Computed values

Compound & Space group & Theory & Result \\
\hline
Ra$_2$CaPtO$_6$ & Fm-3m & HSE06 & sizes of the largest moments within atomic spheres (Pt) 0.75 μB; sizes of the largest moments within atomic spheres (O) 0.18 μB \\
hexagonal Ta$_3$AlC$_2$ (0001) on a monoclinic Ni$_3$Sn$_4$ (100) substrate & - & r²SCAN+rVV10 & work of separation 3.41 J/m²; contact potential 0.54 eV \\
SrFe$_2$Rh$_3$ & P6/mmm & r²SCAN + SOC & magnetic anisotropy constant -0.30 MJ/m³; magnetic anisotropy energy -0.097 meV per magnetic atom \\
ScPtZn$_2$ & Pmmn & r2SCAN & field gradient Vzz (Pt) 7.60 ×10²¹ V/m²; field gradient's asymmetry (Pt) 0.14 \\